According to DFT-PBEsol, Ti4Al2CN(10-10) surface in No. 164 (7.8 Å thick film) has a γ_surf of 2.78 J/m2.